Calculations on Ir2NbSi (Cmcm) with r2SCAN yield a R(450 nm) of 54 %, a R(550 nm) of 56 %, a R(633 nm) of 58 % and a R(650 nm) of 58 %.

With r2SCAN, we obtain for Hf2Zn (I4/mmm) a R(450 nm) of 56 %, a R(550 nm) of 53 %, a R(633 nm) of 50 % and a R(650 nm) of 50 %.

With r2SCAN, we obtain for MnAgAuZn (F-43m) a R(450 nm) of 37 %, a R(550 nm) of 72 %, a R(633 nm) of 84 % and a R(650 nm) of 85 %.

Calculations on ordered Mg0.5Zn0.5Pd2 (C2/m) with r2SCAN yield a R(450 nm) of 51 %, a R(550 nm) of 57 %, a R(633 nm) of 61 % and a R(650 nm) of 61 %.

With r2SCAN, we obtain for SrMgAl (C2/m) a R(450 nm) of 61 %, a R(550 nm) of 59 %, a R(633 nm) of 61 % and a R(650 nm) of 62 %.

With r2SCAN, we obtain for CaPd2Ag (P4/mmm) a R(450 nm) of 44 %, a R(550 nm) of 48 %, a R(633 nm) of 52 % and a R(650 nm) of 53 %.

Calculations on Sr2AuZnN (P21/m) with r2SCAN yield a R(450 nm) of 31 %, a R(550 nm) of 29 %, a R(633 nm) of 31 % and a R(650 nm) of 34 %.

Calculations on VWNiIr (Pmmm) with r2SCAN yield a R(450 nm) of 62 %, a R(550 nm) of 64 %, a R(633 nm) of 63 % and a R(650 nm) of 63 %.

With r2SCAN, we obtain for Zr4NbNi5Sn5 (R3m) a R(450 nm) of 49 %, a R(550 nm) of 51 %, a R(633 nm) of 52 % and a R(650 nm) of 52 %.

Calculations on La6NiAl2 (P-62m) with r2SCAN yield a R(450 nm) of 63 %, a R(550 nm) of 65 %, a R(633 nm) of 69 % and a R(650 nm) of 68 %.

With r2SCAN, we obtain for Ti5Cu (P-62m) a R(450 nm) of 54 %, a R(550 nm) of 59 %, a R(633 nm) of 61 % and a R(650 nm) of 60 %.

Calculations on Cu3Au2Al2 (C2/m) with r2SCAN yield a R(450 nm) of 59 %, a R(550 nm) of 63 %, a R(633 nm) of 65 % and a R(650 nm) of 67 %.

Calculations on ScMnRu (Imma) with r2SCAN yield a R(450 nm) of 57 %, a R(550 nm) of 56 %, a R(633 nm) of 58 % and a R(650 nm) of 58 %.

With r2SCAN, we obtain for Mg2Hf2Zr (I4/mmm) a R(450 nm) of 60 %, a R(550 nm) of 59 %, a R(633 nm) of 64 % and a R(650 nm) of 65 %.

Calculations on SrYAuSi3 (Fmmm) with r2SCAN yield a R(450 nm) of 47 %, a R(550 nm) of 45 %, a R(633 nm) of 44 % and a R(650 nm) of 44 %.

Calculations on BaPtCuGa5 (Imm2) with r2SCAN yield a R(450 nm) of 61 %, a R(550 nm) of 64 %, a R(633 nm) of 64 % and a R(650 nm) of 64 %.

Calculations on YRhIn2 (Cmcm) with r2SCAN yield a R(450 nm) of 51 %, a R(550 nm) of 46 %, a R(633 nm) of 51 % and a R(650 nm) of 53 %.

Calculations on W7Co6 (R-3m) with r2SCAN yield a R(450 nm) of 58 %, a R(550 nm) of 58 %, a R(633 nm) of 61 % and a R(650 nm) of 61 %.

Calculations on Zr5Co2Pt (I4/mcm) with r2SCAN yield a R(450 nm) of 55 %, a R(550 nm) of 57 %, a R(633 nm) of 60 % and a R(650 nm) of 61 %.

With r2SCAN, we obtain for La2Rh2Zn (Immm) a R(450 nm) of 46 %, a R(550 nm) of 47 %, a R(633 nm) of 47 % and a R(650 nm) of 48 %.

With r2SCAN, we obtain for Ca3Au2Sn4 (C2/m) a R(450 nm) of 60 %, a R(550 nm) of 61 %, a R(633 nm) of 58 % and a R(650 nm) of 58 %.

With r2SCAN, we obtain for Sc2PtAuGa4 (Amm2) a R(450 nm) of 53 %, a R(550 nm) of 54 %, a R(633 nm) of 55 % and a R(650 nm) of 54 %.

Calculations on Pd8In2Sb (C2/m) with r2SCAN yield a R(450 nm) of 48 %, a R(550 nm) of 54 %, a R(633 nm) of 59 % and a R(650 nm) of 59 %.

Calculations on Sc2Rh12Si7 (P-3) with r2SCAN yield a R(450 nm) of 52 %, a R(550 nm) of 58 %, a R(633 nm) of 59 % and a R(650 nm) of 58 %.

Calculations on Zr3NiIr2InGa2 (Amm2) with r2SCAN yield a R(450 nm) of 52 %, a R(550 nm) of 50 %, a R(633 nm) of 54 % and a R(650 nm) of 54 %.

With r2SCAN, we obtain for MnCoNiZn (F-43m) a R(450 nm) of 43 %, a R(550 nm) of 57 %, a R(633 nm) of 60 % and a R(650 nm) of 59 %.

With r2SCAN+rVV10, we obtain for Y5CTe4 (I4) a R(450 nm) of 28 %, a R(550 nm) of 23 %, a R(633 nm) of 19 % and a R(650 nm) of 18 %.

With r2SCAN, we obtain for LaScRuO6 (P312) a R(450 nm) of 28 %, a R(550 nm) of 29 %, a R(633 nm) of 23 % and a R(650 nm) of 23 %.

With r2SCAN, we obtain for ordered Ta1.5Nb1.5Ir (R32) a R(450 nm) of 65 %, a R(550 nm) of 62 %, a R(633 nm) of 64 % and a R(650 nm) of 64 %.

Calculations on YPd4In2Ga (R-3m) with r2SCAN yield a R(450 nm) of 43 %, a R(550 nm) of 47 %, a R(633 nm) of 51 % and a R(650 nm) of 56 %.

Calculations on Ag2Au5Ga (Pbam) with r2SCAN yield a R(450 nm) of 61 %, a R(550 nm) of 74 %, a R(633 nm) of 79 % and a R(650 nm) of 80 %.

Calculations on La2Ni5Cu5 (Pmmm) with r2SCAN yield a R(450 nm) of 55 %, a R(550 nm) of 58 %, a R(633 nm) of 62 % and a R(650 nm) of 63 %.